Q: What does PBEsol (partly with r2SCAN force constants) + T-matrix and Boltzmann transport give for Ag on Al's site in α-Al2O3 in R-3c (charge -2, Ag relaxed off the site, no free-carrier scattering, 1e20 defects/cm³, averaged over directions) (remark: the same calculation in r2SCAN missed its lab check on dopants that give free carriers; the defect's scattering is probably a little low; may not be converged in the phonon mesh)?
A: The lattice thermal conductivity κL at 200 K is 36.5 W m-1 K-1, the lattice thermal conductivity κL at 400 K is 18.5 W m-1 K-1 and the lattice thermal conductivity κL at 600 K is 13.0 W m-1 K-1.

Q: What does PBEsol (partly with r2SCAN force constants) + T-matrix and Boltzmann transport give for a magnesium atom occupying a silicon lattice site (Mg_Si) in 3C-SiC (charge -2, no free-carrier scattering, 1e20 defects/cm³) (remark: the same calculation in r2SCAN missed its lab check on dopants that give free carriers; the defect's scattering is probably a little low; may not be converged in the phonon mesh)?
A: The lattice thermal conductivity κL at 200 K is 527 W m-1 K-1, the lattice thermal conductivity κL at 400 K is 230 W m-1 K-1 and the lattice thermal conductivity κL at 600 K is 151 W m-1 K-1.

Q: What does r2SCAN + T-matrix and Boltzmann transport give for a tantalum atom occupying a boron lattice site (Ta_B) in zincblende BP (neutral, 2 unpaired electrons, 1e20 defects/cm³) (remark: this method missed its lab check; leaves out scattering by the defect's spin or reorientation)?
A: The lattice thermal conductivity κL at 200 K is 136 W m-1 K-1, the lattice thermal conductivity κL at 400 K is 87.3 W m-1 K-1 and the lattice thermal conductivity κL at 600 K is 69.0 W m-1 K-1.

Task: estimate the HSE06 (partly with r2SCAN force constants) + T-matrix and Boltzmann transport result for V on Si's site in diamond cubic Si in Fd-3m (charge -1, 2 unpaired electrons, no free-carrier scattering, 1e20 defects/cm³) (remark: the same calculation in r2SCAN missed its lab check on dopants that give free carriers; leaves out scattering by the defect's spin or reorientation; from a small supercell, whose images affect the defect strongly).
Answer: lattice thermal conductivity κL at 200 K 129 W m-1 K-1, lattice thermal conductivity κL at 400 K 67.8 W m-1 K-1 and lattice thermal conductivity κL at 600 K 47.3 W m-1 K-1

Q: What does HSE06 (partly with r2SCAN force constants) + T-matrix and Boltzmann transport give for a carbon atom occupying an arsenic lattice site (C_As) in zincblende BAs (charge -1, no free-carrier scattering, 1e20 defects/cm³) (remark: the same calculation in r2SCAN missed its lab check on dopants that give free carriers; from a small supercell, whose images affect the defect strongly)?
A: The lattice thermal conductivity κL at 200 K is 315 W m-1 K-1, the lattice thermal conductivity κL at 400 K is 191 W m-1 K-1 and the lattice thermal conductivity κL at 600 K is 149 W m-1 K-1.

Q: What does r2SCAN + T-matrix and Boltzmann transport give for As on O's site in MgO in Fm-3m (neutral, 1 unpaired electron, 1e20 defects/cm³) (remark: this method missed its lab check; leaves out scattering by the defect's spin or reorientation)?
A: The lattice thermal conductivity κL at 200 K is 44.5 W m-1 K-1, the lattice thermal conductivity κL at 400 K is 26.1 W m-1 K-1 and the lattice thermal conductivity κL at 600 K is 18.2 W m-1 K-1.

Q: What does r2SCAN + T-matrix and Boltzmann transport give for a phosphorus atom occupying a silicon lattice site (P_Si) in beta-Si3N4 in P6_3/m (charge -1, P relaxed off the site, like an interstitial beside a vacancy, no free-carrier scattering, 1e20 defects/cm³, averaged over directions) (remark: this method missed its lab check on dopants that give free carriers; the defect's scattering is probably a little low; this method makes the pure crystal's conductivity far too high)?
A: The lattice thermal conductivity κL at 200 K is 172 W m-1 K-1, the lattice thermal conductivity κL at 400 K is 86.0 W m-1 K-1 and the lattice thermal conductivity κL at 600 K is 58.7 W m-1 K-1.

Task: estimate the PBEsol (partly with r2SCAN force constants) + T-matrix and Boltzmann transport result for a carbon atom occupying an aluminum lattice site (C_Al) in AlAs (neutral, 1 unpaired electron, 1e20 defects/cm³) (remark: the same calculation in r2SCAN missed its lab check; leaves out scattering by the defect's spin or reorientation; the change in the bonds probably reaches beyond the atoms calculated; from a small supercell, whose images affect the defect strongly).
Answer: lattice thermal conductivity κL at 200 K 66.8 W m-1 K-1, lattice thermal conductivity κL at 400 K 34.7 W m-1 K-1 and lattice thermal conductivity κL at 600 K 22.8 W m-1 K-1

Q: What does r2SCAN + T-matrix and Boltzmann transport give for silver at a substitutional site (Ag_C) in diamond (C) (neutral, 3 unpaired electrons, 1e20 defects/cm³) (remark: this method missed its lab check; leaves out scattering by the defect's spin or reorientation)?
A: The lattice thermal conductivity κL at 200 K is 670 W m-1 K-1, the lattice thermal conductivity κL at 400 K is 472 W m-1 K-1 and the lattice thermal conductivity κL at 600 K is 418 W m-1 K-1.

Q: What does PBEsol (partly with r2SCAN force constants) + T-matrix and Boltzmann transport give for a vanadium atom occupying a gallium lattice site in ZnInGaO4 in R3m (ordered model, charge +2, no free-carrier scattering, 1e20 defects/cm³, averaged over directions) (remark: the same calculation in r2SCAN missed its lab check on dopants that give free carriers; the defect's scattering is probably a little low; the real, disordered material conducts heat much less well)?
A: The lattice thermal conductivity κL at 200 K is 35.3 W m-1 K-1, the lattice thermal conductivity κL at 400 K is 15.1 W m-1 K-1 and the lattice thermal conductivity κL at 600 K is 9.57 W m-1 K-1.

Task: estimate the r2SCAN + T-matrix and Boltzmann transport result for a vacancy on N's site in BN in F-43m (charge +3, no free-carrier scattering, 1e20 defects/cm³) (remark: this method missed its lab check on dopants that give free carriers; the defect's scattering is probably a little low; a lower structure may have been missed; this charge state may not be the stable one).
Answer: lattice thermal conductivity κL at 200 K 620 W m-1 K-1, lattice thermal conductivity κL at 400 K 259 W m-1 K-1 and lattice thermal conductivity κL at 600 K 205 W m-1 K-1

Task: estimate the HSE06 (partly with r2SCAN force constants) + T-matrix and Boltzmann transport result for Ti on Al's site in wurtzite AlN in P63mc (neutral, 1 unpaired electron, 1e20 defects/cm³, averaged over directions) (remark: the same calculation in r2SCAN missed its lab check; leaves out scattering by the defect's spin or reorientation).
Answer: lattice thermal conductivity κL at 200 K 278 W m-1 K-1, lattice thermal conductivity κL at 400 K 135 W m-1 K-1 and lattice thermal conductivity κL at 600 K 92.0 W m-1 K-1

Task: estimate the HSE06 (partly with r2SCAN force constants) + T-matrix and Boltzmann transport result for the Ga vacancy in GaN (charge -3, no free-carrier scattering, 1e20 defects/cm³, averaged over directions) (remark: the same calculation in r2SCAN missed its lab check on dopants that give free carriers; the defect's scattering is probably a little low; a lower structure may have been missed; this charge state may not be the stable one).
Answer: lattice thermal conductivity κL at 200 K 130 W m-1 K-1, lattice thermal conductivity κL at 400 K 73.8 W m-1 K-1 and lattice thermal conductivity κL at 600 K 54.3 W m-1 K-1

Task: estimate the r2SCAN + T-matrix and Boltzmann transport result for a phosphorus atom occupying an oxygen lattice site (P_O) in ZnO (charge -1, no free-carrier scattering, 1e20 defects/cm³, averaged over directions) (remark: this method missed its lab check on dopants that give free carriers; the defect's scattering is probably a little low; the change in the bonds probably reaches beyond the atoms calculated).
Answer: lattice thermal conductivity κL at 200 K 50.7 W m-1 K-1, lattice thermal conductivity κL at 400 K 25.3 W m-1 K-1 and lattice thermal conductivity κL at 600 K 16.5 W m-1 K-1

Q: What does PBEsol (partly with r2SCAN force constants) + T-matrix and Boltzmann transport give for N on P's site in zinc-blende InP in F-43m (neutral, 1e20 defects/cm³) (remark: the same calculation in r2SCAN missed its lab check)?
A: The lattice thermal conductivity κL at 200 K is 50.8 W m-1 K-1, the lattice thermal conductivity κL at 400 K is 24.6 W m-1 K-1 and the lattice thermal conductivity κL at 600 K is 15.1 W m-1 K-1.

Task: estimate the PBEsol (partly with r2SCAN force constants) + T-matrix and Boltzmann transport result for Si on Be's site in wurtzite BeO in P63mc (neutral, 1e20 defects/cm³, averaged over directions) (remark: the same calculation in r2SCAN missed its lab check; rough, as a distortion around the defect is nearly unstable).
Answer: lattice thermal conductivity κL at 200 K 138 W m-1 K-1, lattice thermal conductivity κL at 400 K 109 W m-1 K-1 and lattice thermal conductivity κL at 600 K 83.9 W m-1 K-1